DFT results

| compound | symmetry | case | method | remark | result |
|---|---|---|---|---|---|
| rhombohedral Ta₄Os₄CuNa₇O₂₄ | R3, rhombohedral | - | r2SCAN+U | - | magnetization M 0.00 μ_B/atom |
| CoPtGa2O6 | C2/c | - | r2SCAN+U | - | formation energy -1.54 eV atom⁻¹ |
| orthorhombic ZrAg₃Si (zirconium silver silicide) | Cmcm, orthorhombic | - | r2SCAN | - | volume 17.9 Å^3/atom |
| monoclinic LaSnF₅ (lanthanum tin fluoride) | P2₁/m, monoclinic | treated as non-magnetic | r2SCAN+rVV10 | - | calculated density 4.98 g/cc; cohesive energy per atom 5.29 eV atom⁻¹ |
| chalcopyrite ZnSnN2 | I-42d | (110) surface | r2SCAN+rVV10 | - | surface energy γ 1.91 J m⁻² |
| triclinic VRhOF₄ | P1̄, triclinic | - | r2SCAN+U | - | volume 12.0 Å^3/atom |
| orthorhombic Mn₂Fe₃NiB₃ (manganese iron nickel boride) | Fmmm, orthorhombic | - | r2SCAN | - | rigidity modulus 139 GPa; E 338 GPa |
| orthorhombic SrSc₂O₂ (strontium scandium oxide) | Cmmm, orthorhombic | - | r2SCAN | the magnetic order is undecided | magnetization M 0.05 μ_B/atom |